SnPd$_{5}$Mg$_{6}$ (C2/m, #12), neutral Va$_{Pd}$ defect (site 3 of 3), calculated in a cell of 24 atoms by DFT-PBEsol → electronic density of states near the Fermi level (within about 0.4 eV) 0.348 states/eV per atom
Ta4AuSiC2 (P-6m2), Cu substituting for Au, 1 in 4 by DFT (LDA) → electronic density of states near the Fermi level (within about 0.4 eV) 0.441 states/eV per atom
Ge$_{2}$S$_{3}$Se, two-dimensional (2D) nanosheet by DFT-r2SCAN → electron affinity χ 5.7 eV
orthorhombic copper germanium selenide, Sb$_{Se}$ defect (next to 3 Cu and 1 Ge), sublattice concentration 1/15 by DFT-r2SCAN → ΔE$_{sub}$ 1.4 eV